First-principles data

TiNi3Al4 (I4/mmm)
functional: HSE06 hybrid DFT
theoretical band gap: 0.00 eV

RbNa₂H₃ (Immm), (100)-oriented surface, d_slab = 7.6 Å
functional: r2SCAN meta-GGA
theoretical band gap: 3.45 eV

ScSH (P6̄m2), (112̄0)-oriented surface, d_slab = 6.9 Å
functional: TASK
theoretical band gap: 2.39 eV

Ti₄AuAsN₂ (P6̄m2), (112̄0)-oriented surface, d_slab = 4.6 Å
functional: HSE06 hybrid DFT
theoretical band gap: 0.00 eV

MgPb3S3Se (Cm), (010) surface, 4.1 Å film
functional: HISS
theoretical band gap: 3.04 eV

Ag₂Cu₃Al (P2/m), (001)-oriented surface, d_slab = 13.1 Å
functional: HSE12
theoretical band gap: 0.00 eV

CoCuSn₄ (R3̄m), (112̄0)-oriented surface, d_slab = 4.4 Å
functional: HSE06 hybrid DFT
theoretical band gap: 0.00 eV

Ti₅Sb₃ (I4/mcm), (101)-oriented surface, d_slab = 12.0 Å
functional: DFT (PBEsol)
theoretical band gap: 0.00 eV